First-principles data

compound & space group & case & theory & remark & defect formation energy [eV] \\
\hline
As$_{2}$GaIn$_{7}$P$_{6}$ & Pm, monoclinic & point defect In$_{\mathrm{P}}^{0}$ (site 4 of 6), 32-atom supercell, elemental reference states & optB86b-vdW & doubtful: it includes the strain energy of another functional's geometry & 2.08 \\
Co$_{3}$IrSc$_{2}$ & R$\bar{3}$m, rhombohedral & point defect Sc$_{\mathrm{Ir}}^{0}$, 24-atom supercell, elemental reference states & DFT-PBEsol & - & 2.29 \\
I$_{10}$RuY$_{6}$ & P$\bar{1}$, triclinic & point defect I$_{\mathrm{i}}^{0}$, 34-atom supercell, elemental reference states & DFT-PBEsol & doubtful & -0.70 \\
HfS$_{6}$SnTi & P3m1, trigonal & point defect V$_{\mathrm{S}}^{0}$ (site 1 of 6), 36-atom supercell, elemental reference states & r2SCAN+D3(BJ) & - & 2.42 \\
AlBaO$_{8}$P$_{2}$ & P$\bar{3}$m1, trigonal & point defect H$_{\mathrm{i}}^{0}$, 36-atom supercell, elemental reference states & DFT-HSE06 & doubtful: it includes the strain energy of another functional's geometry & -2.38 \\
Cr$_{2}$FeGaN & P4/mmm, tetragonal & point defect V$_{\mathrm{Fe}}^{0}$, 30-atom supercell, elemental reference states & DFT-HSE06 & doubtful: it includes the strain energy of another functional's geometry & 0.03 \\
Ag$_{4}$BaPd$_{2}$ & I4/mmm, tetragonal & point defect V$_{\mathrm{Pd}}^{0}$, 28-atom supercell, elemental reference states & DFT-r2SCAN & - & 1.58 \\
C$_{3}$NbTa$_{2}$W & R3m, rhombohedral & point defect Ta$_{\mathrm{W}}^{0}$, 28-atom supercell, elemental reference states & r2SCAN+SOC & doubtful: it includes the strain energy of another functional's geometry & -1.23 \\
Mg$_{9}$SrY$_{2}$ & R$\bar{3}$m, rhombohedral & point defect V$_{\mathrm{Sr}}^{0}$, 48-atom supercell, elemental reference states & DFT (LDA) & doubtful: it includes the strain energy of another functional's geometry & 2.58 \\
SnGe2Si3N8 & R3m & neutral Ge-on-Si antisite, 28-atom cell, from the pure elements & SCAN & doubtful: it includes the strain energy of another functional's geometry & 2.76 \\
Ge$_{6}$Ni$_{5}$Ti$_{5}$ & Pm, monoclinic & point defect Ge$_{\mathrm{Ni}}^{0}$ (site 2 of 4), 32-atom supercell, elemental reference states & DFT-PBEsol & - & 0.30 \\
InTi$_{3}$ & Pm$\bar{3}$m, cubic & point defect In$_{\mathrm{Ti}}^{0}$, in the indium-rich limit, using a cell of 32 atoms & DFT-HSE06 & doubtful: it includes the strain energy of another functional's geometry & -0.18 \\
Cu$_{6}$O$_{8}$Sn & Fm$\bar{3}$m, cubic & point defect Sn$_{\mathrm{Cu}}^{0}$, 30-atom supercell, elemental reference states & DFT-PBEsol & - & -0.65 \\
AuGaN$_{2}$Zr$_{4}$ & P$\bar{6}$m2, hexagonal & point defect Ga$_{\mathrm{Zr}}^{0}$ (site 1 of 2), 32-atom supercell, elemental reference states & DFT-r2SCAN & - & 3.10 \\
Ba2Pt3CuGe4 & P-4m2 & neutral Cu-on-Pt antisite (4-fold site), 30-atom cell, from the pure elements & r2SCAN+SOC & doubtful: it includes the strain energy of another functional's geometry & 1.06 \\
La2Ni2GeSi & P4mm & neutral Ni-on-Ge antisite, 24-atom cell, from the pure elements & DFT-r2SCAN & - & 1.92 \\
Al$_{2}$Co$_{8}$NbTa & P3m1, trigonal & point defect V$_{\mathrm{Al}}^{0}$ (next to 3 Al, 12 Co and 1 Ta), 36-atom supercell, elemental reference states & SevenNet-l3i5 (machine-learned potential) & - & 2.18 \\
GaAl3As4 & Cm & neutral As vacancy (site 3 of 8), 32-atom cell, from the pure elements & PET-OMat-S (machine-learned potential) & - & 3.53 \\
Al$_{3}$Ba$_{2}$Ga$_{4}$Mg & P$\bar{4}$m2, tetragonal & point defect V$_{\mathrm{Ba}}^{0}$, 30-atom supercell, elemental reference states & DFT-PBEsol & - & 3.43 \\
D022 NbAl3 & I4/mmm & neutral Nb-on-Al antisite (site 2 of 2), 36-atom cell, Nb-rich & DFT-r2SCAN & - & 1.47 \\
Sn$_{2}$SrTe$_{3}$ & Pmc2$_{1}$, orthorhombic & point defect Ar$_{\mathrm{i}}^{0}$, 24-atom supercell, elemental reference states & DFT-PBEsol & - & 2.18 \\
AgGe$_{2}$La$_{2}$Pd & P$\bar{6}$m2, hexagonal & point defect V$_{\mathrm{Pd}}^{0}$, 24-atom supercell, elemental reference states & r2SCAN+SOC & doubtful: it includes the strain energy of another functional's geometry & 1.72 \\
InGa3N4 & Pmm2 & neutral N vacancy (next to 2 Ga and 2 In), 32-atom cell, from the pure elements & MACE-MPA-0 (machine-learned potential) & - & 1.86 \\
As$_{2}$Ga$_{5}$In$_{2}$Sb$_{5}$ & Imm2, orthorhombic & point defect As$_{\mathrm{Sb}}^{0}$ (next to 4 Ga), 28-atom supercell, elemental reference states & DFT-HSE06 & doubtful: it includes the strain energy of another functional's geometry & -0.17 \\
Ge$_{2}$Mo$_{5}$V & P$\bar{4}$m2, tetragonal & point defect v$_{\mathrm{V}}^{0}$, 32-atom supercell, elemental reference states & rMS-RPBEl & doubtful: it includes the strain energy of another functional's geometry & 2.80 \\
AsC$_{2}$SiTi$_{4}$ & P$\bar{6}$m2, hexagonal & point defect V$_{\mathrm{Ti}}^{0}$ (site 1 of 2), 32-atom supercell, elemental reference states & PET-OMat-S (machine-learned potential) & - & 4.24 \\
CCoLa & P4$_{2}$/mmc, tetragonal & point defect H$_{\mathrm{i}}^{0}$, 24-atom supercell, elemental reference states & DFT-HSE06 & doubtful: it includes the strain energy of another functional's geometry & -0.58 \\
AgAu$_{2}$Pd$_{4}$ & P1, triclinic & point defect V$_{\mathrm{Au}}^{0}$ (next to 3 Ag, 1 Au and 8 Pd), 28-atom supercell, elemental reference states & DFT-PBEsol & - & 1.71 \\
Al$_{3}$Cu$_{3}$Ti$_{2}$ & Pmmm, orthorhombic & point defect Ti$_{\mathrm{Al}}^{0}$ (site 1 of 3), 32-atom supercell, elemental reference states & DFT-PBEsol & - & 0.86 \\
AlBa$_{2}$PSi & P$\bar{1}$, triclinic & point defect V$_{\mathrm{Ba}}^{0}$ (14-fold site), 30-atom supercell, elemental reference states & DFT-PBEsol & - & 3.95 \\
HfWZn$_{4}$ & F$\bar{4}$3m, cubic & point defect Zn$_{\mathrm{W}}^{0}$, 24-atom supercell, elemental reference states & WC & doubtful: it includes the strain energy of another functional's geometry & -0.36 \\
NSc$_{2}$Y & R$\bar{3}$m, rhombohedral & point defect V$_{\mathrm{Y}}^{0}$, 36-atom supercell, elemental reference states & DFT-HSE06 & doubtful: it includes the strain energy of another functional's geometry & 0.03 \\